Relaxed structures from a DFT study of B on Ga's site at the As core of the 90° Shockley partial in GaAs (F-43m)

They can include metastable forms and reference structures, such as a clean host or a free molecule. Learned potentials proposed many of the starting structures, and made any amorphous part.

The defect in the dipole's cell (As288BGa287, charge +2), relaxed in r2SCAN:
576
Lattice="19.6274 -19.6999 0.0151 21.968 19.6999 -0.0305 0 0 16.0337" pbc="T T T"
Ga 22.724 -15.986 0.008
As 15.684 -13.529 0.008
As 22.624 -13.532 0.005
Ga 18.004 -12.704 0.009
As 10.983 -10.26 0.02
As 17.977 -10.244 0.006
Ga 20.297 -9.425 0.003
As 20.34 -6.966 0.002
As 27.204 -6.985 -0.001
Ga 8.601 -6.131 0.015
Ga 15.707 -6.143 0.001
As 8.51 -3.666 0.017
As 15.834 -3.683 -0.001
Ga 3.812 -2.875 0.01
Ga 18.198 -2.87 0.002
As 18.521 -0.423 0.003
Ga 1.111 0.422 0.007
As 35.45 2.825 0.001
As 21.14 2.875 -0.003
As 14.349 3.006 -0.003
Ga 23.474 3.708 -0.006
Ga 37.76 3.713 -0.016
Ga 16.642 3.757 -0.002
As 30.602 6.091 0.028
As 16.708 6.19 0.007
As 23.584 6.162 -0.002
Ga 32.939 6.949 -0.002
Ga 19.005 6.994 -0.002
Ga 25.918 6.963 0.001
As 12.132 9.418 -0.009
As 19.023 9.44 0.003
As 25.952 9.427 -0.003
Ga 14.431 10.207 0.028
Ga 28.277 10.25 0.009
Ga 21.322 10.264 -0.007
As 21.282 12.72 -0.012
As 28.251 12.719 -0.008
Ga 16.687 13.465 -0.012
Ga 23.586 13.537 -0.014
As 23.473 15.996 -0.025
Ga 18.845 16.798 -0.023
As 3.464 -0.419 0.06
Ga 7.895 0.425 0.069
Ga 30.586 3.603 0.079
As 14.404 12.643 0.07
Ga 31.793 -3.001 0.153
Ga 13.898 0.622 0.246
As 32.413 -0.626 0.715
Ga 11.622 0.619 1.334
As 34.708 -0.617 1.729
Ga 12.18 -6.065 1.947
As 12.24 -3.576 1.862
Ga 28.464 -2.932 1.922
As 28.783 -0.481 1.946
Ga 24.318 0.428 1.935
As 10.965 2.937 1.904
Ga 8.701 7.021 1.95
As 16.985 -16.816 2.007
Ga 19.288 -15.98 2.011
As 19.171 -13.53 2.01
As 26.044 -13.497 1.989
Ga 14.474 -12.745 2.014
Ga 21.475 -12.707 2.007
As 14.472 -10.262 2.008
As 21.441 -10.254 2.006
As 28.305 -10.249 1.99
Ga 30.604 -9.471 1.987
Ga 9.819 -9.403 2.028
Ga 16.807 -9.432 2.012
Ga 23.742 -9.427 2.007
As 16.851 -6.962 2.016
As 23.772 -6.977 2.004
As 30.584 -7.035 1.975
As 9.832 -6.908 2.015
Ga 26.077 -6.171 1.999
Ga 19.19 -6.15 2.007
As 5.023 -3.679 2.023
As 19.336 -3.689 2.006
As 26.166 -3.717 1.994
Ga 35.061 -3.04 1.985
Ga 21.686 -2.86 1.98
Ga 14.679 -2.822 1.983
As 21.967 -0.409 1.981
Ga 17.484 0.431 2.023
Ga 39.272 0.432 1.962
As 4.237 2.876 1.998
As 17.713 2.881 2.005
As 24.638 2.87 1.986
Ga 27.022 3.638 1.983
Ga 34.157 3.572 2.005
Ga 20.023 3.706 2.004
Ga 6.488 3.766 1.961
Ga 13.211 3.829 1.98
As 27.095 6.114 1.994
As 34.104 6.072 1.993
As 13.267 6.245 2.007
As 20.128 6.159 2.004
Ga 29.438 6.931 2.038
Ga 15.576 6.989 2.013
Ga 22.438 6.987 2.002
As 15.579 9.423 2.028
As 22.473 9.445 2.001
As 29.465 9.421 2.012
Ga 17.871 10.243 2.008
Ga 24.791 10.261 2
As 17.83 12.69 2.005
As 24.763 12.725 1.994
Ga 20.116 13.523 1.994
Ga 27.081 13.556 1.999
As 20.001 15.978 1.981
Ga 22.284 16.812 1.978
As 21.968 19.271 1.975
Ga 32.876 -6.289 2.105
Ga 7.344 -2.812 2.06
As 15.178 -0.4 2.066
Ga 4.635 0.43 2.056
As 31.709 2.769 2.136
As 32.792 -3.858 2.191
As 7.025 -0.354 2.199
Ga 31.026 0.398 2.449
As 11.759 -0.368 3.671
Ga 11.176 -2.77 3.919
As 38.072 -0.43 3.905
Ga 27.641 0.394 3.905
Ga 35.685 0.414 3.871
Ga 9.856 3.817 3.935
As 9.843 6.244 3.948
As 20.439 -16.823 4.015
Ga 22.726 -15.985 4.015
As 15.678 -13.543 4.013
As 22.616 -13.538 4.012
Ga 17.999 -12.716 4.012
Ga 24.905 -12.714 4.008
As 10.985 -10.268 4.025
As 17.973 -10.257 4.012
As 24.864 -10.271 4.009
Ga 27.158 -9.472 3.999
Ga 13.308 -9.394 4.005
Ga 20.292 -9.438 4.01
As 20.332 -6.981 4.009
As 27.159 -7.041 4.004
As 13.33 -6.903 3.984
Ga 29.465 -6.319 4.003
Ga 22.645 -6.153 4.006
Ga 15.688 -6.114 4.018
Ga 8.675 -6.024 4.026
As 29.444 -3.907 3.955
As 36.205 -3.765 4.014
As 22.767 -3.698 4.002
As 15.79 -3.645 4.027
As 8.696 -3.511 4.028
Ga 3.785 -2.888 4.017
Ga 18.178 -2.853 4.009
Ga 25.08 -2.875 3.998
As 3.451 -0.429 4.015
As 25.34 -0.424 3.974
Ga 1.125 0.425 3.991
Ga 20.864 0.424 4.015
As 28.152 2.816 4.024
As 14.288 2.89 3.969
As 21.154 2.873 4.002
As 35.417 2.856 3.993
As 7.573 2.995 3.987
Ga 16.588 3.699 4.007
Ga 23.491 3.703 3.994
Ga 37.755 3.699 3.974
As 16.682 6.149 4.017
As 23.597 6.162 4
Ga 32.943 6.938 4.007
Ga 12.132 7.041 4.002
Ga 18.985 6.968 4.008
Ga 25.933 6.969 3.997
As 19.011 9.419 4.009
As 25.974 9.443 3.998
As 12.116 9.47 4
Ga 14.431 10.207 4.034
Ga 21.311 10.25 4.005
Ga 28.304 10.286 4.009
As 21.271 12.707 3.999
As 28.308 12.773 3.997
Ga 16.679 13.486 4.013
Ga 23.575 13.524 3.996
As 23.454 15.982 3.986
Ga 18.828 16.815 3.969
As 18.508 -0.406 4.064
Ga 14.06 0.426 4.061
Ga 30.572 3.605 4.132
As 30.599 6.091 4.072
As 14.41 12.636 4.07
Ga 31.653 -3.044 4.228
Ga 8.051 0.611 4.261
As 31.147 -0.64 4.767
Ga 10.321 0.615 5.351
As 28.848 -0.629 5.765
As 34.773 -0.482 5.923
Ga 39.244 0.42 5.922
As 10.943 2.935 5.916
As 16.96 -16.825 6.013
Ga 19.271 -15.993 6.017
As 19.16 -13.539 6.02
As 26.043 -13.499 6.024
Ga 14.509 -12.704 6.018
Ga 21.466 -12.719 6.019
As 21.431 -10.265 6.018
As 28.307 -10.252 6.004
As 14.487 -10.236 6.006
Ga 30.606 -9.468 6.031
Ga 9.821 -9.406 6.03
Ga 16.818 -9.424 6.015
Ga 23.731 -9.441 6.011
As 16.858 -6.963 6.01
As 23.756 -6.993 6.013
As 30.595 -7.04 6.036
As 9.833 -6.912 6.027
Ga 19.192 -6.152 6.013
Ga 26.06 -6.205 6.011
Ga 12.179 -6.065 6.009
As 26.128 -3.76 6.01
As 5.002 -3.705 6.012
As 19.32 -3.695 6.01
As 12.236 -3.572 6.005
Ga 28.425 -3.032 5.981
Ga 21.656 -2.864 6.01
Ga 35.064 -2.946 6.014
Ga 7.315 -2.835 6.013
As 21.973 -0.416 6.015
Ga 4.483 0.433 6.038
Ga 24.297 0.438 5.997
As 4.233 2.885 6.006
As 17.699 2.869 6.012
As 24.619 2.88 6.009
Ga 13.23 3.745 5.975
Ga 20.02 3.692 6.006
Ga 26.98 3.687 6.003
Ga 34.236 3.687 6.037
Ga 6.498 3.766 6.018
As 20.126 6.15 6.01
As 27.081 6.147 6.015
As 34.157 6.149 6.01
As 13.248 6.191 5.996
Ga 8.705 7.013 5.968
Ga 15.553 6.974 6.019
Ga 22.44 6.975 6.005
As 15.566 9.414 6.037
As 22.472 9.433 6.006
As 29.46 9.439 6.022
Ga 17.864 10.228 6.011
Ga 24.791 10.243 6.005
As 17.83 12.674 6.007
As 24.756 12.707 5.998
Ga 20.111 13.529 5.999
Ga 27.072 13.534 5.995
As 19.987 15.987 5.983
Ga 22.275 16.819 5.985
As 21.974 19.281 5.958
Ga 32.892 -6.285 6.091
Ga 14.653 -2.794 6.057
As 6.78 -0.413 6.097
Ga 17.334 0.427 6.068
Ga 29.425 6.96 6.051
As 32.848 -3.852 6.165
As 14.935 -0.34 6.195
As 31.91 2.82 6.153
Ga 32.546 0.439 6.46
As 10.19 -0.398 7.675
Ga 10.832 -2.796 7.918
As 25.498 -0.423 7.938
Ga 27.893 0.406 7.901
Ga 35.927 0.388 7.879
Ga 9.87 3.786 7.934
As 20.434 -16.824 8.022
Ga 22.723 -15.988 8.025
As 15.681 -13.532 8.026
As 22.623 -13.535 8.022
Ga 18.001 -12.708 8.027
Ga 24.903 -12.674 8.017
As 10.984 -10.26 8.038
As 17.971 -10.248 8.024
As 24.878 -10.233 8.017
Ga 13.317 -9.422 8.016
Ga 20.29 -9.431 8.022
Ga 27.18 -9.431 8.008
As 20.328 -6.972 8.023
As 27.202 -6.987 8.017
As 13.359 -6.945 7.993
Ga 22.646 -6.151 8.02
Ga 29.503 -6.189 8.04
Ga 8.602 -6.131 8.032
Ga 15.709 -6.144 8.02
As 36.203 -3.791 8.011
As 8.512 -3.666 8.033
As 15.84 -3.685 8.02
As 22.771 -3.691 8.019
Ga 3.809 -2.875 8.025
Ga 18.206 -2.872 8.028
Ga 25.09 -2.864 8.01
As 18.524 -0.424 8.02
As 38.225 -0.439 7.962
Ga 1.109 0.421 8.024
Ga 20.849 0.425 8.003
As 28.187 2.841 7.988
As 35.446 2.823 8.02
As 7.625 2.893 8.001
As 21.144 2.872 8.015
As 14.349 3.008 8.01
Ga 23.479 3.707 8.012
Ga 37.756 3.711 8.002
Ga 16.642 3.757 8.012
As 9.837 6.216 7.968
As 16.707 6.191 8.02
As 23.585 6.16 8.016
Ga 32.94 6.949 8.017
Ga 12.132 7.006 8.002
Ga 19.004 6.995 8.013
Ga 25.921 6.955 8.027
As 12.119 9.44 8.018
As 19.021 9.441 8.016
As 25.954 9.422 8.018
Ga 14.423 10.215 8.045
Ga 28.278 10.249 8.027
Ga 21.321 10.264 8.009
As 21.279 12.72 8.003
As 28.251 12.718 8.009
Ga 16.68 13.468 8.008
Ga 23.585 13.536 8.001
As 23.47 15.995 7.988
Ga 18.832 16.795 7.996
As 29.547 -3.736 8.065
As 3.462 -0.419 8.076
Ga 7.895 0.426 8.085
Ga 30.59 3.603 8.109
As 30.605 6.092 8.051
As 14.393 12.652 8.087
Ga 31.858 -3.012 8.231
Ga 13.898 0.623 8.261
As 32.419 -0.625 8.748
Ga 11.622 0.62 9.349
As 34.715 -0.617 9.755
As 12.24 -3.577 9.879
Ga 24.32 0.427 9.946
As 10.965 2.938 9.92
As 16.986 -16.816 10.024
Ga 19.288 -15.98 10.028
As 19.172 -13.53 10.027
As 26.044 -13.497 10.008
Ga 14.472 -12.747 10.032
Ga 21.475 -12.707 10.024
As 14.471 -10.263 10.027
As 21.441 -10.254 10.024
As 28.305 -10.249 10.01
Ga 30.602 -9.466 10.037
Ga 9.818 -9.404 10.046
Ga 16.806 -9.433 10.032
Ga 23.742 -9.428 10.023
As 16.85 -6.963 10.038
As 23.771 -6.978 10.023
As 9.831 -6.909 10.032
Ga 19.189 -6.15 10.033
Ga 26.075 -6.173 10.018
Ga 12.18 -6.066 9.964
As 5.023 -3.678 10.038
As 19.334 -3.69 10.044
As 26.168 -3.72 10.018
Ga 35.073 -3.036 10.037
Ga 21.684 -2.86 10.039
Ga 14.679 -2.822 10
As 28.776 -0.494 9.972
As 21.967 -0.409 10.002
Ga 17.484 0.431 10.04
Ga 39.275 0.433 9.982
As 4.237 2.876 10.015
As 17.713 2.881 10.02
As 24.638 2.868 10.008
Ga 27.024 3.627 10.037
Ga 34.153 3.566 10.027
Ga 20.023 3.706 10.018
Ga 6.488 3.767 9.979
Ga 13.211 3.83 9.993
As 27.096 6.107 10.028
As 34.102 6.067 10.012
As 13.267 6.246 10.02
As 20.127 6.159 10.018
Ga 8.701 7.021 9.968
Ga 15.575 6.99 10.027
Ga 22.438 6.987 10.019
As 15.579 9.424 10.04
As 22.473 9.445 10.016
As 29.465 9.419 10.031
Ga 17.871 10.242 10.023
Ga 24.79 10.261 10.017
As 17.83 12.69 10.02
As 24.762 12.725 10.009
Ga 20.117 13.523 10.01
Ga 27.081 13.557 10.015
As 20.001 15.977 9.995
Ga 22.284 16.812 9.992
As 21.971 19.271 9.994
As 30.582 -7.029 10.058
Ga 32.881 -6.296 10.136
Ga 28.468 -2.946 10.11
Ga 7.344 -2.812 10.075
As 15.178 -0.401 10.081
Ga 4.635 0.431 10.072
Ga 29.438 6.929 10.06
As 7.025 -0.354 10.214
As 31.706 2.748 10.166
As 32.809 -3.869 10.272
Ga 31.011 0.37 10.495
As 11.758 -0.369 11.687
Ga 11.173 -2.77 11.935
As 38.076 -0.429 11.926
Ga 35.687 0.415 11.892
As 20.441 -16.821 12.031
Ga 22.727 -15.983 12.033
As 15.681 -13.541 12.031
As 22.618 -13.536 12.03
Ga 18.003 -12.712 12.03
Ga 24.906 -12.711 12.026
As 10.984 -10.271 12.043
As 17.979 -10.253 12.031
As 24.867 -10.267 12.026
Ga 27.16 -9.474 12.019
Ga 13.307 -9.396 12.022
Ga 20.298 -9.432 12.03
As 20.343 -6.975 12.031
As 27.158 -7.042 12.023
As 13.329 -6.904 12.002
Ga 15.686 -6.114 12.037
Ga 22.659 -6.145 12.032
Ga 8.673 -6.024 12.042
As 36.232 -3.768 12.044
As 22.822 -3.693 12.047
As 15.784 -3.644 12.047
As 8.694 -3.511 12.044
Ga 3.787 -2.887 12.032
Ga 18.17 -2.852 12.034
As 3.453 -0.429 12.032
As 25.326 -0.424 11.99
Ga 27.642 0.321 11.961
Ga 1.127 0.427 12.009
Ga 20.862 0.428 12.033
As 14.289 2.888 11.981
As 21.15 2.876 12.019
As 35.423 2.857 12.011
As 7.573 2.994 12.004
Ga 16.587 3.698 12.021
Ga 23.486 3.703 12.013
Ga 37.76 3.702 11.992
Ga 9.856 3.814 11.952
As 16.682 6.149 12.03
As 9.844 6.24 11.965
As 23.596 6.163 12.017
Ga 32.941 6.934 12.025
Ga 12.136 7.028 12.021
Ga 18.984 6.967 12.022
Ga 25.931 6.973 12.02
As 19.012 9.418 12.022
As 25.972 9.445 12.017
As 12.127 9.453 12.026
Ga 21.311 10.25 12.02
Ga 28.302 10.287 12.026
As 21.273 12.707 12.014
As 28.307 12.774 12.013
Ga 16.688 13.481 12.033
Ga 23.576 13.526 12.01
As 23.456 15.983 12
Ga 18.847 16.818 11.991
Ga 29.442 -6.276 12.075
Ga 25.156 -2.876 12.055
As 18.506 -0.404 12.081
Ga 14.06 0.424 12.076
As 28.162 2.76 12.073
As 30.597 6.084 12.091
Ga 14.439 10.198 12.054
As 14.422 12.625 12.092
As 29.357 -3.841 12.244
Ga 30.57 3.596 12.156
Ga 31.633 -3.061 12.294
Ga 8.05 0.609 12.277
As 31.095 -0.685 12.827
Ga 10.321 0.613 13.368
As 28.772 -0.898 13.803
As 34.755 -0.483 13.933
Ga 39.248 0.424 13.94
As 10.943 2.932 13.933
As 16.966 -16.82 14.03
Ga 19.277 -15.985 14.034
As 19.169 -13.529 14.037
As 26.043 -13.499 14.041
Ga 14.511 -12.703 14.035
Ga 21.476 -12.703 14.036
As 28.309 -10.256 14.022
As 14.489 -10.234 14.023
As 21.453 -10.243 14.035
Ga 30.611 -9.485 14.049
Ga 9.819 -9.407 14.046
Ga 16.82 -9.422 14.031
Ga 23.758 -9.405 14.028
As 16.861 -6.96 14.027
As 9.831 -6.913 14.044
As 23.81 -6.943 14.03
Ga 12.176 -6.065 14.025
Ga 19.195 -6.148 14.03
Ga 26.128 -6.126 14.027
As 5.002 -3.704 14.029
As 19.328 -3.692 14.027
As 26.426 -3.654 14.022
As 12.231 -3.572 14.021
B 28.467 -3.023 13.979
Ga 21.669 -2.864 14.027
Ga 35.08 -2.943 14.031
Ga 7.315 -2.835 14.03
As 21.969 -0.413 14.032
Ga 24.29 0.44 14.015
As 4.233 2.886 14.023
As 17.695 2.871 14.029
As 24.616 2.881 14.025
Ga 13.233 3.735 13.991
Ga 20.016 3.695 14.022
Ga 26.981 3.677 14.022
Ga 6.498 3.765 14.035
As 27.081 6.141 14.031
As 34.158 6.149 14.027
As 13.255 6.178 14.012
As 20.123 6.152 14.026
Ga 8.706 7.01 13.986
Ga 15.556 6.968 14.036
Ga 22.438 6.976 14.021
As 22.471 9.435 14.022
As 29.459 9.439 14.038
Ga 17.87 10.224 14.028
Ga 24.789 10.248 14.021
As 17.839 12.669 14.025
As 24.755 12.711 14.014
Ga 20.118 13.529 14.016
Ga 27.071 13.535 14.012
As 20.002 15.987 14.001
Ga 22.286 16.821 14.002
As 21.977 19.282 13.976
As 30.607 -7.059 14.056
Ga 32.902 -6.298 14.11
Ga 14.644 -2.793 14.074
As 6.78 -0.414 14.114
Ga 4.483 0.434 14.055
Ga 17.332 0.43 14.084
Ga 34.242 3.688 14.052
Ga 29.422 6.96 14.065
As 15.574 9.407 14.055
As 32.876 -3.868 14.188
As 14.933 -0.339 14.212
As 31.917 2.82 14.165
Ga 32.521 0.434 14.476
As 10.19 -0.398 15.693
As 29.442 -3.663 15.81
Ga 10.83 -2.796 15.936
Ga 27.887 0.343 15.887
Ga 35.917 0.388 15.887
As 20.435 -16.822 16.039
Ga 24.904 -12.67 16.032
As 24.881 -10.228 16.034
Ga 13.316 -9.422 16.031
Ga 27.183 -9.431 16.023
As 13.358 -6.945 16.009
Ga 22.661 -6.142 16.028
Ga 29.484 -6.143 16.004
As 36.223 -3.794 16.019
As 22.83 -3.686 16.006
Ga 25.172 -2.863 15.982
As 25.487 -0.418 15.96
As 38.22 -0.437 15.974
Ga 20.846 0.43 16.019
As 28.195 2.798 15.98
As 7.624 2.891 16.018
Ga 9.87 3.782 15.951
As 9.838 6.212 15.984
Ga 12.137 6.989 16.016
